A surface Ru atom (bonded to 9 Ru, and to Cl of the adsorbate; level with the adsorbate-free surface's top heavy atom; one of 5 alike) beside reacted SiMeCl3 (split into CH3Cl2Si (on Ru) and Cl (on Ru)) on pristine Ru(0001) (adsorbed at an areal density of 0.99/nm²) was studied in r2SCAN+rVV10 (remark: other products may be lower), where its minimum bond distance r_min(Ru–Ru) equals 2.58 angstrom, its largest bonded Ru–Ru distance equals 2.74 angstrom and its surface–adsorbate Ru–Cl bond length equals 2.45 angstrom.